Computed values

According to rev-vdW-DF2, the Ru(CH2CHCHCH) adsorbate on Ru(10-11) has a shortest Ru-Ru bond length at the adsorbate/surface interface of 2.42 Å, a smallest bond length between C of the adsorbate and Ru of the surface of 2.04 Å, a smallest bond length between H of the adsorbate and Ru of the surface of 1.89 Å, an internal C-H bond length of the adsorbate of 1.19 Å, a longest intra-adsorbate C-C bond length of 1.46 Å and a longest ruthenium-carbon bond length in the adsorbate of 2.15 Å.